With r2SCAN+rVV10, we obtain for MgSi5P2 (110) [P-4m2] a VBM depth below vacuum of 4.9 eV.
Calculations on Te3Se4 [C2/c] with r2SCAN+rVV10 yield a mean atomic volume of 29 Å³ per atom.
Calculations on Mg4VO5 [R-3m] with r2SCAN+U yield a rigidity modulus of 129 GPa and an elastic modulus of 308 GPa.
With r²SCAN, we obtain for KBiP2Se6 [P21] a compression modulus of 15 GPa.
With r²SCAN, we obtain for Sr3Pd2S [Cmmm] a mean atomic volume of 28 Å³ per atom.
With r2SCAN+rVV10, we obtain for LiMgBr3 [R-3] a compression modulus of 30 GPa.
Calculations on Be2NiO3 [Cmc21] with Boltzmann equation in r2SCAN (remark: without scattering by spins) yield a ratio of maximum to minimum directional lattice thermal conductivity at room temperature from the Boltzmann transport equation with the r2SCAN functional of 1.77, a minimum principal component of κph(300 K) from the BTE at the r²SCAN level of 12.83 W m⁻¹ K⁻¹ and an avg. lattice thermal conductivity (LTC) at room temperature with the r2SCAN meta-GGA of 16.7 W m⁻¹ K⁻¹.
Calculations on Rb2Si4O9 [P6_3/m] with r²SCAN yield a rigidity modulus of 71 GPa and an elastic modulus of 173 GPa. In the lab, Rb2Si4O9 (amorphous) shows a shear modulus of 18.2 GPa.